Calculations on tetragonal Cu2O (P43212) with DFT-r2SCAN yield a ΔE (vs. Pn-3m phase) of 143.4 meV atom⁻¹ and an average DOS within approximately ±0.4 eV of the Fermi level of 0.045 states/eV per atom.